Calculated properties

Compound	Symmetry	Case	Functional	Remark	Result
monoclinic zirconium oxide	P2_1/c, #14	carbon in an interstitial position, overall spin moment 1 μB when the defect charge is -1, 0 μB when it is -2, metastable arrangement when it is -2	DD-r²SCAN	one charge is never the lowest (negative U); such barriers missed their lab check, and real ones can be far lower	classical electron-capture energy barrier from the crossing of the configuration-coordinate curves, initial charge -1 0.10 eV; electron capture barrier from Marcus theory (initial charge state -1) 0.09 eV
theta-aluminium oxide	-	defect pair of a fluorine atom occupying an oxygen lattice site and a gallium atom occupying an aluminum lattice site, charge 0, spin 1/2, on the Al site with 4 O at a mean 1.77 Å and the O site with 3 Al at a mean 1.83 Å, about Cs symmetry, nucleus: Al with 6 O at 1.82 to 2.02 Å, 3.25 Å from the atom with the most spin, mean of 2 alike	HSE	this charge is never the stable one; the isotropic part lacks core polarization	²⁷Al Fermi contact coupling A_iso 21.6 MHz; axial part b of the aluminum-27 hyperfine interaction (A∥ = A_iso + 2b) 1.09 MHz
Si2N2O	Cmc21	O on N's site, net spin 0 μB at charge +1 and 1 μB at charge 0	DD-r²SCAN	one charge is never the lowest (negative U); one vibration describes it poorly; such values missed their lab check	S (q = +1, from the q = 0 geometry) 49; effective phonon frequency ħΩ for charge state +1 in the +1/0 configuration coordinate diagram 60 meV; effective phonon frequency ħΩ for charge state 0 in the +1/0 configuration coordinate diagram 46 meV; emission FWHM at 0 K for hole capture in charge state 0 0.64 eV
pristine (-111) facet of m-HfO2	-	Br atom (in Br3Si; bonded to Si, and to Hf of the surface; one of 2 alike) of reacted SiBr4 (split into Br3Si (on Hf and O) and Br (on Hf)), areal coverage of 0.76 per square nanometer	PBEsol ΔSCF on r²SCAN+rVV10 geometries	its lab check passed, but had no case like this; other products may be lower	binding energy E_b of the bromine 3d5/2 level with respect to the vacuum level of the surface without adsorbates (calibrated to one measured line) 75.84 eV
reaction CH2C(C)C(CH3)CO* + O* → CHC(C)C(CH3)CO* + OH* on the Ru(10-15) surface	-	-	harmonic transition-state theory on RPBE//rev-vdW-DF2	the barrier may be far too high, as the path may not begin at the reactant's lowest pose	log10 of the forward rate constant in s⁻¹ at 200 °C, per site at unit coverages -7.9; log10 of the forward rate constant in s⁻¹ at 300 °C, per site at unit coverages -4.3; log10 of the forward rate constant in s⁻¹ at 400 °C, per site at unit coverages -1.7; log10 of the reverse rate coefficient in s⁻¹ per surface site at 300 °C, for unit coverages of the reacting species -3.6
F diffusion along the coincidence interface of Rh(111) with Al-terminated α-Al2O3(0001)	-	matched at 3:1 surface cells, rotated by 30°, Al2O3 strained by -2.2% and -2.2%	RPBE	the same calculation in r2SCAN missed its lab check; an idealized interface; the cell's two interfaces act on each other across the thin layer	energy penalty for substitutional occupancy by F relative to its most stable state there 0.85 eV; E(F_Rh + V_Rh pair) − E(most stable F state there) 0.00 eV
β-trisilicon tetranitride	P6_3/m, #176	defect pair of a carbon atom occupying a silicon lattice site and a vacant nitrogen site, N site in a shell of 3 Si, mean radius 1.73 Å, charge states +3 and +2 with net moments of 0 μB and 1 μB respectively	DD-r²SCAN	one charge is never the lowest (negative U)	ε(2+/3+) − E_v 1.74 eV; E_c − ε(2+/3+) 5.22 eV
wurtzite AlN	P63mc	Se on N's site, net spin 0 μB at charge +1 and 1 μB at charge 0	HSE	-	ε(0/+) − E_v 5.20 eV; E_c − ε(0/+) 0.40 eV
atomic zinc adsorbed on molybdenum (110) with zinc preadsorbed at 14.3 atoms/nm²	-	slab area 1.75 × 10⁻¹⁴ cm² per cell	rev-vdW-DF2	this method missed its lab check on clean surfaces	adsorption energy, with more negative values meaning stronger binding -0.68 eV
C	Fd-3m	Al on C's site next to Si on C's site, in its lowest form at each charge	DD-r²SCAN	-	lowest eigenvalue of the elastic dipole tensor in charge state +1, with the Fermi level at the VBM (positive for lattice expansion) 14.3 eV; middle principal elastic dipole moment at charge +1, Fermi level at VBM (sign convention: positive expands the crystal) 59.6 eV; maximum eigenvalue of the elastic dipole tensor P_ij for q = +1 and E_F = E_VBM (positive = expansive) 59.6 eV
hydroxylated wurtzite ZnO(0001), with 5.6 bridging OH per nm²	-	surface O atom (bonded to Zn, and to Cl of the adsorbate; 0.7 Å above the adsorbate-free surface's top heavy atom) beside reacted ClF3 (split into ClF2 (on O and Zn) and F (on Zn)), coverage 0.92 per nm²	r²SCAN on r²SCAN+rVV10 geometries	the slab has an unscreened polarization field; other products may be lower	atoms-in-molecules (AIM) charge on O in the ground state -0.82 e
Al(C2H5)3 adsorbed on the Al-terminated (110) face of Al3Ta after preadsorption of 5.0 C2H5 species per nm²	-	slab area 1.4 × 10⁻¹⁴ cm² per cell	optB88-vdW//rev-vdW-DF2	the same calculation in rev-vdW-DF2 missed its lab check on clean surfaces; it may split as it lands; an adsorbed state may be short-lived; it binds differently on the clean surface	change in adsorption energy relative to the clean surface (positive = weaker binding) 0.60 eV
second transition state in the aqueous cleavage of the Si-Si bond of SiF2-Si on an edge of a ten-atom cage cut from silicon and capped with H, as on a (100) face (a cluster model of silicon) by NH2O⁻	-	3 further explicit waters, etchant at 1 mol/L, associative path; at this point: Si-O forms	ωB97M-V/SMD//B3LYP-D4	-	Si(central)–Si(leaving) Wiberg index 0.81; IAO partial charge of the central Si 1.26 e; IAO charge q(Si) of the leaving atom -0.07 e; WBI of the forming Si–O bond 0.17
diamond cubic elemental silicon	Fd-3m, #227	defect pair of a substitutional selenium atom and hydrogen in an interstitial position, charge 0, spin 1/2, about C3v symmetry, nucleus: Si with 4 Si at 2.35 to 2.36 Å, 5.84 Å from the atom with the most spin, mean of 3 alike	DD-PBE0 on HSE06 geometries	the cell is far too small for this state; the isotropic part lacks core polarization	isotropic HFCC of ²⁹Si -18.9 MHz; silicon-29 dipolar hyperfine coupling constant (A∥ − A_iso)/2 -0.33 MHz
gaseous SeH(iPr)	-	name: hydrido(isopropyl)selenium	G0W0@ωB97X-D3(BJ)//ωB97X-D3(BJ)	-	E_B of occupied level 1 (numbered from the HOMO, degenerate levels grouped) 8.7 eV; E_B of occupied level 2 (numbered from the HOMO, degenerate levels grouped) 10.9 eV; E_B of occupied level 3 (numbered from the HOMO, degenerate levels grouped) 12.4 eV; E_B of occupied level 4 (numbered from the HOMO, degenerate levels grouped) 12.8 eV; E_B of occupied level 5 (numbered from the HOMO, degenerate levels grouped) 13.0 eV; E_B of occupied level 6 (numbered from the HOMO, degenerate levels grouped) 14.1 eV
low-cristobalite SiO2(101) (single-silanol coverage: 4.9 nm⁻²)	-	band of the O-H stretch of weakly hydrogen-bonded OH bonded to Si (the higher in wavenumber of 2 such; 2 modes per cell) at the reacting site before the step O-H* + HfCp(NMe2)3 → O-Hf(NMe2)3* + CpH, computational cell 1.6 nm² in area	rev-vdW-DF2	such values missed their lab check in r2SCAN+rVV10	intensity-weighted mean harmonic frequency 3622 1/cm